Calculated properties

1. amorphous In-Ga oxide (In:Ga = 1:2), Ga atom (bonded to 4 O; 3.74 Å from the defect) at interstitial H (charge +1; as a hydroxyl; nearest metals Ga at 2.5 Å, In at 2.9 Å, In at 2.9 Å, Ga at 3.0 Å and Ga at 3.2 Å): r2SCAN meta-GGA (remark: such values missed their lab check; a learned potential made the glass; the structure isn't a minimum in HSE06) ⁷¹Ga NMR quadrupolar coupling parameter C_Q -12.4 MHz, quadrupolar asymmetry parameter η_Q 0.47
2. amorphous Ga-Zn mixed oxide with a molar Ga-to-Zn ratio of 5:1, Ga atom (bonded to 4 O; to 5 O without the defect; 2.37 Å from the defect) at an O vacancy with one H 3.9 Å away (charge +1; as H on metal; the missing O was bonded to 3 Ga; the metals nearest to the vacant site are Ga at 1.8 Å, Ga at 2.1 Å, Ga at 2.4 Å, Ga at 2.9 Å and Ga at 3.2 Å): r2SCAN meta-GGA (remark: such values missed their lab check; a learned potential made the glass) ⁷¹Ga NMR quadrupolar coupling parameter C_Q 11.7 MHz, quadrupolar asymmetry parameter η_Q 0.75
3. glassy Ga2O3, Ga atom (bonded to 4 O; 3.86 Å from the defect) at an O vacancy (charge 0; the missing O was bonded to 3 Ga; nearest metals Ga at 1.4 Å, Ga at 1.5 Å, Ga at 2.3 Å, Ga at 3.3 Å and Ga at 3.3 Å): LAK on r²SCAN geometries (remark: such values missed their lab check; a learned potential made the glass) ⁷¹Ga NMR quadrupolar coupling parameter C_Q -20.0 MHz
4. amorphous In-Ga mixed oxide with a molar In-to-Ga ratio of 1:5, Ga atom (bonded to 5 O; 3.65 Å from the defect) at an O vacancy (charge 0; the missing O was bonded to 1 In and 2 Ga; nearest metals In at 1.4 Å, Ga at 1.5 Å, Ga at 2.5 Å, In at 3.4 Å and Ga at 3.6 Å): r2SCAN meta-GGA (remark: such values missed their lab check; a learned potential made the glass; the sign means little, as η is near 1) ⁷¹Ga NMR quadrupolar coupling parameter C_Q -21.1 MHz, quadrupolar asymmetry parameter η_Q 0.91
5. amorphous Ga-Zn oxide (Ga:Zn = 1:1), Ga atom (bonded to 5 O; to 4 O without the defect; 2.37 Å from the defect) at interstitial H (charge -1; as a hydroxyl; nearest metals Zn at 2.4 Å, Ga at 2.4 Å, Zn at 2.4 Å, Zn at 2.6 Å and Ga at 3.2 Å): r2SCAN meta-GGA (remark: such values missed their lab check; a learned potential made the glass; metals trap two of the electrons; includes a lasting rearrangement of the glass) ⁷¹Ga NMR quadrupolar coupling parameter C_Q -25.4 MHz, quadrupolar asymmetry parameter η_Q 0.62
6. amorphous In-Ga-Zn oxide (In:Ga:Zn = 1:2:1), Ga atom (bonded to 5 O; 3.50 Å from the defect) at interstitial H (charge -1; as a hydroxyl; nearest metals Ga at 2.4 Å, Ga at 2.5 Å, In at 3.1 Å, Ga at 3.3 Å and Ga at 3.3 Å): HSE06 on r²SCAN geometries (remark: such values missed their lab check; a learned potential made the glass; metals trap two of the electrons, and in HSE06 such forms are almost never as stable as charge +1; includes a lasting rearrangement of the glass) ⁷¹Ga NMR quadrupolar coupling parameter C_Q -9.0 MHz
7. amorphous phase of In-Ga-Zn-O with 5:1:3 cation stoichiometry, Ga atom (bonded to 4 O at 1.79 to 1.94 Å), non-defective cell, melt-quench realization 5: HSE06 on r²SCAN geometries (remark: such values missed their lab check; a learned potential made the glass; the sign means little, as η is near 1) ⁷¹Ga NMR quadrupolar coupling parameter C_Q -21.2 MHz
8. amorphous Ga-Zn oxide (Ga:Zn = 2:1), Ga atom (bonded to 4 O; 3.51 Å from the defect) at an O vacancy (charge 0; the missing O was bonded to 2 Ga and 1 Zn; nearest metals Ga at 1.7 Å, Zn at 1.7 Å, Ga at 2.4 Å, Ga at 3.2 Å and Ga at 3.5 Å): r2SCAN meta-GGA (remark: such values missed their lab check; a learned potential made the glass) ⁷¹Ga NMR quadrupolar coupling parameter C_Q 25.9 MHz, quadrupolar asymmetry parameter η_Q 0.46